Computed values

InTe (space group R-3m) (-2.4% biaxial strain in the (0001) plane, other dimensions held) was studied in r2SCAN+D3(BJ), where its energy relative to the unstrained structure equals 9.970 meV/atom and its direction-averaged in-plane stress σip (positive for tension) equals -1.917 GPa.